When mercury substituting for zinc (HgZn) in PtCu₆Zn in P4/mmm (1 in every 4 substituted) is calculated with BEEF-vdW, the density of states within about 0.4 eV of the Fermi level is 0.286 states/eV per atom.
We ran r²SCAN on cadmium substituting for zinc (CdZn) in ZnAl in P4/mmm (1 in every 16 substituted) and found that its density of states within about 0.4 eV of the Fermi level is 0.313 states/eV per atom.
We ran r²SCAN on a neutral gallium antisite on the yttrium site (GaY) in Y₃GaO in Pm3̄m (calculated in a cell of 40 atoms) and found that its density of states within about 0.4 eV of the Fermi level is 0.564 states/eV per atom.
When tin substituting for zinc (SnZn) (5-fold site) in Sr₂PdZn₃Ga₄ in C222 (1 in every 9 substituted) is calculated with HSE03, the density of states within about 0.4 eV of the Fermi level is 0.389 states/eV per atom.
When YCo₄Sn₆ in I4̄2m is calculated with HSE, the density of states within about 0.4 eV of the Fermi level is 0.408 states/eV per atom.
We ran r2SCAN+D3(BJ)-ATM+SOC on vanadium substituting for niobium (next to 4 C and 1 N) in Zr₂Nb₂CN in P4mm (1 in every 8 substituted) and found that its density of states within about 0.4 eV of the Fermi level is 0.682 states/eV per atom.
When a neutral phosphorus antisite on the nitrogen site (PN) (site 5 of 7) in Ga₆Al₂N₇P in P3m1 (calculated in a cell of 48 atoms) is calculated with r²SCAN, the density of states within about 0.4 eV of the Fermi level is 0.055 states/eV per atom.
We ran r2SCAN+SOC on germanium substituting for gallium (GeGa) (next to 2 Ga, 6 Zn and 4 Zr) in Zr₂Zn₃Ga₃ in Pmmm (1 in every 12 substituted) and found that its density of states within about 0.4 eV of the Fermi level is 0.248 states/eV per atom.